First-principles data

| Formula | Symmetry | System | Theory | Remark | Result |
|---|---|---|---|---|---|
| LaIr3Si2 | P6/mmm, hexagonal | -1% biaxial strain in the (0001) plane | r2SCAN | doubtful | average DOS within approximately ±0.2 eV of the Fermi level 0.308 states/eV per atom |
| Ir2PtPdSi4 | Pm | - | PBE | - | average DOS within approximately ±0.2 eV of the Fermi level 0.144 states/eV per atom |
| CoPt2NiSi4 | Pm, monoclinic | - | PBE | - | average DOS within approximately ±0.2 eV of the Fermi level 0.304 states/eV per atom |
| cubic Laves phase SrPd2 | Fd-3m, cubic | - | PBEsol | - | average DOS within approximately ±0.2 eV of the Fermi level 0.488 states/eV per atom |
| TaNb3N4 | P3m1, trigonal | at 3 GPa | LDA | - | average DOS within approximately ±0.2 eV of the Fermi level 0.541 states/eV per atom |
| Mn2As | P4/nmm, tetragonal | no spin | PBE+rVV10L | - | average DOS within approximately ±0.2 eV of the Fermi level 1.138 states/eV per atom |
| BaGd | Pm-3m | +2% biaxial strain in the (001) plane, other dimensions held | r2SCAN | doubtful | average DOS within approximately ±0.2 eV of the Fermi level 1.136 states/eV per atom; near-E_F spin polarization 11.46 % |
| MnCrP2 | P-3m1, trigonal | - | r2SCAN | doubtful | average DOS within approximately ±0.2 eV of the Fermi level 0.600 states/eV per atom; mean Fermi velocity ⟨v_F⟩ 3.040 10⁵ m/s; near-E_F spin polarization -36.44 %; largest atomic spin magnetic moment 2.461 μB |